DFT results

r2SCAN meta-GGA gives Zr₃O₂ (P3̄m1) a volumetric mass density of 7.02 g/cm³, an E_coh per atom of 6.64 eV per atom and a density of states at the Fermi level of 0.324 per eV per atom.